1. La2NiPtO6 [C2/m], Ni-site Al (Al(Ni)), substitution level 1/4: DFT (r2SCAN) (remark: not the ground state) net spin moment of the cell 5 μB, largest spin moment on one atom 1.539 μB
2. La2H2Cl3I [P3m1], S substituting for Cl (site 2 of 3), 1 in 12: rVV10 net spin moment of the cell 0.913 μB, largest spin moment on one atom 0.562 μB
3. YLuTa2O8 [C2], neutral H in an interstitial position (H(i)), 24 atoms/cell: DFT (r2SCAN) net spin moment of the cell 1 μB, largest spin moment on one atom 0.466 μB
4. Ga2SeS [Pmn21], Se-site As (As(Se)) (site 1 of 2), substitution level 1/8: rVV10 (remark: doubtful) net spin moment of the cell 0.212 μB, largest spin moment on one atom 0.033 μB
5. Fe15Ni [Pm-3m], neutral Fe vacancy (V(Fe)) (site 4 of 4), 32 atoms/cell: MS-PBEl (remark: doubtful) net spin moment of the cell 77.65 μB
6. Rb2CdSbH [P21/m], Cd-site In (In(Cd)), substitution level 1/6: DFT (r2SCAN) net spin moment of the cell 1 μB, largest spin moment on one atom 0.058 μB
7. Ga2S2Te [I41md], Te-site Cl (Cl(Te)), substitution level 1/6: r2SCAN+D3(BJ) net spin moment of the cell 1 μB, largest spin moment on one atom 0.143 μB
8. MgCd5STe5 [P3m1], S-site Bi (Bi(S)), substitution level 1/4: r2SCAN+rVV10 net spin moment of the cell 1 μB, largest spin moment on one atom 0.303 μB
9. SiO2 [I-42d], Fe substituting for Si, 25% Fe: DFT (r2SCAN) net spin moment of the cell 4 μB
10. VPd3 [P63/mmc], Pd-site In (In(Pd)), substitution level 1/18: hybrid DFT (HSE06) net spin moment of the cell 12.54 μB
11. Cd2HgZn2S5 [Cm], neutral Zn vacancy (V(Zn)) (site 2 of 2), 30 atoms/cell: DFT (r2SCAN) (remark: doubtful: the moment doesn't fit the electron count, so bands are partly filled on this k-mesh) net spin moment of the cell 1.107 μB, largest spin moment on one atom 0.148 μB
12. Co4NiCu [P-6], Cu-site Pd (Pd(Cu)), substitution level 1/6: DFT (PBEsol) (remark: doubtful) net spin moment of the cell 43.1 μB
13. In3Ga4P5As2 [Cm], neutral F in an interstitial position (F(i)), 42 atoms/cell: DFT (PBEsol) (remark: doubtful: it relaxed to a cell whose proportions differ from the given one's by over 8%) net spin moment of the cell 0.227 μB, largest spin moment on one atom 0.028 μB
14. Fr3OI [P63/mmc], O-site N (N(O)), substitution level 1/6: DFT (PBEsol) net spin moment of the cell 0.999 μB, largest spin moment on one atom 0.588 μB
15. Rb2MnHgCl6 [R-3], neutral Cl vacancy, 30-atom cell: r2SCAN+rVV10 (remark: not the ground state) net spin moment of the cell 14 μB, largest spin moment on one atom 4.456 μB
16. Cd6SSe2Te3 [Pmm2], neutral Te-on-Cd antisite (Te(Cd)) (site 1 of 4), 24 atoms/cell: DFT (PBEsol) (remark: doubtful) net spin moment of the cell 0.222 μB, largest spin moment on one atom 0.059 μB
17. CoAsO4 [Pnc2], Co-site Zn (Zn(Co)), substitution level 1/4: DFT (PBEsol) net spin moment of the cell 1 μB, largest spin moment on one atom 0.254 μB
18. FeAlO4 [I41md], neutral Fe-on-Al antisite (Fe(Al)), 36 atoms/cell: DFT (r2SCAN) (remark: not the ground state; doubtful: the moment doesn't fit the electron count, so bands are partly filled on this k-mesh) net spin moment of the cell 20.56 μB, largest spin moment on one atom 2.607 μB
19. Ga3Al5P5As3 [Cm], neutral P vacancy (V(P)) (site 1 of 5), 32 atoms/cell: DFT (r2SCAN) (remark: doubtful) net spin moment of the cell 0.333 μB, largest spin moment on one atom 0.063 μB
20. GaAl5N6 [P3m1], neutral N vacancy (V(N)) (site 4 of 6), 48 atoms/cell: r2SCAN+D4 (remark: doubtful) net spin moment of the cell 0.187 μB, largest spin moment on one atom 0.013 μB
21. BiSb2GaSe6, neutral Sb vacancy (V(Sb)) (5-fold site) in a sheet, 20 atoms/cell: DFT (PBEsol) net spin moment of the cell 1 μB, largest spin moment on one atom 0.249 μB
22. Ag2SiS3 [Cmc21], Si-site Fe (Fe(Si)), substitution level 1/6: r2SCAN+rVV10 (remark: doubtful: the moment doesn't fit the electron count, so bands are partly filled on this k-mesh) net spin moment of the cell 4.444 μB, largest spin moment on one atom 3.490 μB
23. BaAg2TiF8 [P2/m], neutral F vacancy (1-fold site), 36-atom cell: DFT (PBEsol) net spin moment of the cell 0.937 μB, largest spin moment on one atom 0.318 μB
24. LiNbO3-type magnesium titanate [R3c], Ti-site Cr (Cr(Ti)), substitution level 1/8: MGGAC net spin moment of the cell 2.003 μB
25. PdCo2NiGe2 [P3m1], Mn substituting for Ni, 1 in 6: hybrid DFT (HSE06) (remark: doubtful) net spin moment of the cell 23.12 μB
26. MgCdZn2O4 [P2/m], Cd-site Ag (Ag(Cd)), substitution level 1/4: DFT (r2SCAN) (remark: doubtful) net spin moment of the cell 0.500 μB, largest spin moment on one atom 0.157 μB
27. Ba2MgF6 [P-3m1], neutral Li in an interstitial position (Li(i)), 27 atoms/cell: r2SCAN+D3(BJ)-ATM (remark: doubtful) net spin moment of the cell 0.001 μB, largest spin moment on one atom 0.000 μB
28. Na4HF3 [Pm-3m], Na-site Ca (Ca(Na)) (next to 4 F and 2 H), substitution level 1/16: DFT (r2SCAN) (remark: doubtful) net spin moment of the cell 0.009 μB, largest spin moment on one atom 0.000 μB
29. Li2InGaSe4 [I-4], Ga-site Pb (Pb(Ga)), substitution level 1/5: DFT (r2SCAN) net spin moment of the cell 1 μB, largest spin moment on one atom 0.146 μB
30. Al2TaNbO8 [Cm], Al-site Sn (Sn(Al)) (site 1 of 2), substitution level 1/8: DFT (r2SCAN) (remark: doubtful) net spin moment of the cell 0.334 μB, largest spin moment on one atom 0.058 μB
31. Ba2Ga4PSe7 [C222], close dopant pair: DFT (r2SCAN) net spin moment of the cell 2 μB, largest spin moment on one atom 0.445 μB, interaction energy of the pair (negative for attraction) 0.009 eV
32. PdSe6Cl2 [P21/c], Cl-site Te (Te(Cl)), 12.5% Te substitution: DFT (LDA) (remark: doubtful) net spin moment of the cell 0.362 μB, largest spin moment on one atom 0.137 μB